First-principles data

C8H20Cl4Se2Sn in P21/c (P = 0.5 GPa) was studied in r2SCAN+D3(BJ), where its longest center-to-vertex distance in the Se coordination polyhedron equals 1.971 angstrom and its ΔV/V equals -3.734 %.
CuBSSe in Cc ((100) plane strained biaxially by -0.8%) was studied in DFT-HSE06, where its longest center-to-vertex distance in the Se coordination polyhedron equals 2.082 angstrom and its lattice strain perpendicular to the (100) planes equals 0.491 %.
Pb3CdSe4 in Amm2 (P = 2 GPa) was studied in r2SCAN+rVV10, where its longest center-to-vertex distance in the Se coordination polyhedron equals 3.122 angstrom and its ΔV/V equals -4.707 %.
Ge4Se3Te in Pm (-1.6% uniaxial strain along [010]) was studied in r2SCAN+rVV10, where its longest center-to-vertex distance in the Se coordination polyhedron equals 2.569 angstrom and its avg. transverse strain εT equals 0.716 %.
Pb5SnS5Se in Pm (+1% uniaxial strain along [100]) was studied in DFT-HSE06, where its longest center-to-vertex distance in the Se coordination polyhedron equals 3.134 angstrom.
Within r2SCAN+D3(BJ), Bi4Se7S in Cm (-2.4% uniaxial strain along [010]) is found to have a longest center-to-vertex distance in the Se coordination polyhedron of 2.939 angstrom and an avg. transverse strain εT of 0.592 %.
Within r2SCAN+D3(BJ), C4H9NO4Se in Pc (P = 4.5 GPa) is found to have a longest center-to-vertex distance in the Se coordination polyhedron of 1.924 angstrom and a ΔV/V of -15.69 %.
Within DFT-HSE06, PbCd4Se5 in Imm2 (ε_[001] = -1.5%, uniaxial) is found to have a longest center-to-vertex distance in the Se coordination polyhedron of 2.989 angstrom and an avg. transverse strain εT of 0.650 %.
Within DFT-r2SCAN, BaSnCuSe3 in P21/m ((010) plane strained biaxially by +2%) is found to have a longest center-to-vertex distance in the Se coordination polyhedron of 2.912 angstrom and a lattice strain perpendicular to the (010) planes of -1.324 %.
Ga2TeSe in Ima2 (+1.5% biaxial strain in the (001) plane) was studied in DFT-HSE06, where its longest center-to-vertex distance in the Se coordination polyhedron equals 2.441 angstrom and its lattice strain perpendicular to the (001) planes equals -1.405 %.
Within HSE06+D3, C2HgN2Se2 in P21/c (ε_[010] = -2%, uniaxial) is found to have a longest center-to-vertex distance in the Se coordination polyhedron of 1.820 angstrom and an avg. transverse strain εT of 0.518 %.
Sn2S3Se in P-1 was studied in r2SCAN+D3(BJ), where its longest center-to-vertex distance in the Se coordination polyhedron equals 2.686 angstrom.
Within DFT-HSE06, Pb7SnS6Se2 in C2/m ((100) plane strained biaxially by -1.5%) is found to have a longest center-to-vertex distance in the Se coordination polyhedron of 3.056 angstrom and a lattice strain perpendicular to the (100) planes of 1.481 %.
beta-Ga2Se3 in Cc (ε_[001] = -1%, uniaxial) was studied in DFT-r2SCAN, where its longest center-to-vertex distance in the Se coordination polyhedron equals 2.470 angstrom and its avg. transverse strain εT equals 0.246 %.
Within DFT-r2SCAN, Ag3PSe4 in Pmn21 (+3% biaxial strain in the (001) plane) is found to have a longest center-to-vertex distance in the Se coordination polyhedron of 2.253 angstrom and a lattice strain perpendicular to the (001) planes of -2.568 %.
Within DFT-PBEsol, Cu2GeSe3 in Fdd2 (P = 2 GPa) is found to have a longest center-to-vertex distance in the Se coordination polyhedron of 2.485 angstrom and a ΔV/V of -2.617 %.
CsPrCdSe3 in Cmcm ((001) plane strained biaxially by -2%) was studied in DFT-PBEsol, where its longest center-to-vertex distance in the Se coordination polyhedron equals 2.982 angstrom and its lattice strain perpendicular to the (001) planes equals 0.640 %.
Within DFT-PBEsol, MgZnPb4Sn2Se4S4 in Pm (P = 2 GPa) is found to have a longest center-to-vertex distance in the Se coordination polyhedron of 3.058 angstrom and a ΔV/V of -4.168 %.
TiSeS4 in P2/m ((100) plane strained biaxially by -1.2%) was studied in HSE06+D3, where its longest center-to-vertex distance in the Se coordination polyhedron equals 2.447 angstrom and its lattice strain perpendicular to the (100) planes equals 0.644 %.
Cd2Hg4Se3S3 in P1 was studied in DFT-r2SCAN, where its longest center-to-vertex distance in the Se coordination polyhedron equals 2.684 angstrom.
SeOH2 in Pca21 (P = 4.5 GPa) was studied in HSE06+D3, where its longest center-to-vertex distance in the Se coordination polyhedron equals 1.481 angstrom and its ΔV/V equals -22.32 %.
Within HSE06+D3, HfSe3 in P21/m (+0.75% uniaxial strain along [010]) is found to have a longest center-to-vertex distance in the Se coordination polyhedron of 2.855 angstrom and an avg. transverse strain εT of -0.160 %.
Within r2SCAN+D3(BJ), C2N2Se3 in Pnma (P = 1 GPa) is found to have a longest center-to-vertex distance in the Se coordination polyhedron of 2.349 angstrom and a ΔV/V of -6.178 %.
IrSeBr in Pmmn (at 1 GPa) was studied in r2SCAN+D3(BJ), where its longest center-to-vertex distance in the Se coordination polyhedron equals 2.491 angstrom and its ΔV/V equals -3.191 %.